Computed values

r²SCAN+rVV10 run on clean W(110), WOCl4 adsorbed, 1.13 nm² surface unit cell (remark: the adsorbed molecule has a nearly broken bond) finished: adsorption energy of the intact molecule, negative when bound = -5.27 eV
HSE06-D3(BJ)//r²SCAN+rVV10 run on β-Si3N4(0001) with 6.0 OH and 6.0 NH per nm², Mo(CO)6 adsorbed, 1.50 nm² cell (remark: not checked against measurements; the slab has a lower form) finished: adsorption energy of the intact molecule, negative when bound = -0.66 eV
r²SCAN+rVV10 run on amorphous SiO₂ with 4.1 OH per 100 Å² of surface, bis(cyclopentadienyl)dimethylhafnium adsorbed on a full inhibitor layer of acetic acid (bound by AcOH + OH* → C2H3O2* + H2O; 3.4 per nm²), less one molecule per cell,, 1.45 nm² surface unit cell (remark: not checked against measurements; one patch of a glass that a learned potential made; the slab has a lower form) finished: adsorption energy of the intact molecule, negative when bound = -0.78 eV
r²SCAN+rVV10 run on clean Mo(110), HfCl4 adsorbed on a full inhibitor layer of butanethiol (bound by BuSH → C4H9S* + ½ H2; 5.9 per nm²), 1.54 nm² surface unit cell (remark: not checked against measurements) finished: adsorption energy of the intact molecule, negative when bound = -0.35 eV
HSE06-D3(BJ)//r²SCAN+rVV10 run on amorphous HfO₂ with 6.7 OH per 100 Å² of surface, tetrakis(dimethylamido)zirconium adsorbed, 1.19 nm² surface unit cell (remark: not checked against measurements; one patch of a glass that a learned potential made) finished: adsorption energy of the intact molecule, negative when bound = -1.18 eV
r²SCAN+rVV10 run on clean Cu(111), tetrakis(dimethylamido)hafnium adsorbed on a full inhibitor layer of HCOOH (bound by HCOOH → CHO2* + ½ H2; 6.7 per nm²), 1.48 nm² surface unit cell (remark: not checked against measurements) finished: adsorption energy of the intact molecule, negative when bound = -0.90 eV
HSE06-D3(BJ)//r²SCAN+rVV10 run on amorphous Al2O3 with 7.2 OH per nm², (tert-butyl)phosphine adsorbed, 1.11 nm² cell (remark: not checked against measurements; one patch of a glass that a learned potential made; the slab has a lower form) finished: adsorption energy of the intact molecule, negative when bound = -1.07 eV
rev-vdW-DF2//r²SCAN+rVV10 run on clean Ru(0001), tricarbonyl(trimethylenemethane)ruthenium adsorbed on a full inhibitor layer of pivalic acid (bound by tBuCOOH → C5H9O2* + ½ H2; 3.8 per nm²), 1.57 nm² surface unit cell (remark: not checked against measurements) finished: adsorption energy of the intact molecule, negative when bound = -0.50 eV
optB88-vdW//r²SCAN+rVV10 run on bare TiN(100), MoO2Cl2 adsorbed on a full inhibitor layer of pivalic acid (bound by tBuCOOH → C5H9O2* + ½ H2; 3.9 per nm²), less one molecule per cell,, 1.78 nm² cell (remark: not checked against measurements; it binds more strongly between the inhibitors; the adsorbed precursor is ionized, so this holds only at about one per cell) finished: adsorption energy of the intact molecule, negative when bound = -0.80 eV